crystal & symmetry & case & lab value & theory & remark & result \\
\hline
double perovskite Cs$_{2}$NaYBr$_{6}$ & - & - & Cs2NaYBr6 (Fm-3m): density 3.9 g/cm³ (Ce-doped) & r²SCAN+rVV10 & - & theoretical density 4.04 g/cc; energy above the convex hull of competing phases -11 meV/atom; E$_{coh}$ 3.70 eV atom⁻¹ \\
L12 TiNi3 & Pm-3m & (221) surface, no spin & - & GGA-PBE & - & surface energy 2.3 J/m² \\
HfO2: polar orthorhombic HfO2 with 3 O removed, in charge state +2, structure 25e48f & - & - & - & r²SCAN & - & relative energy (starting structure = 0) -0.52 eV \\
orthorhombic intermetallic MgCuGa & No. 74 & (101)-oriented surface & - & RPBE & relaxed again to a volume 8% larger than its try's & DFT (RPBE) adsorption energy for H* 0.13 eV; ΔE_CH$_{3}$* (RPBE) 1.10 eV; RPBE-calculated ΔE$_{ads}$(H) − ΔE$_{ads}$(CH$_{3}$) -0.97 eV \\
monoclinic cesium gallium selenide (Cs$_{3}$GaSe$_{3}$) & No. 14 & - & - & r²SCAN+rVV10 & - & theoretical density 4.52 g/cc; energy above the convex hull of competing phases -20 meV/atom; E$_{coh}$ 3.24 eV atom⁻¹ \\
tetragonal Pb$_{2}$Cd$_{3}$Cl$_{2}$F$_{8}$ & No. 139 & - & - & r²SCAN+rVV10 & - & calculated energy gap 2.3 eV \\
orthorhombic iron(III) oxide bromide & No. 59 & - & - & r²SCAN+rVV10 & - & net magnetization 0.0 Bohr magnetons per atom \\
orthorhombic Sr$_{4}$PCl$_{5}$ & No. 71 & - & - & HSE & - & calculated energy gap 2.7 eV \\